| compound | symmetry | system | functional | result |
|---|---|---|---|---|
| InGaAl2O6 | R3 | +3% uniaxial strain along [1-100] | HSE06@PBE | calculated minimum direct band gap 4.578 eV |
| Sr2IrCoO6 | P-1 | - | PBE+U | net magnetization 0.0 Bohr magnetons per atom |
| ordered LiTa0.5Nb0.5O3 | R-3, rhombohedral | - | SevenNet-l3i5 (machine-learned potential) | lowest ω_opt(Γ) (< 0 if imaginary) -99.75 cm^-1 |
| TaW2MoS8 | P3m1 | - | PBE+D3(BJ) | ΔHf -1.0 eV atom⁻¹ |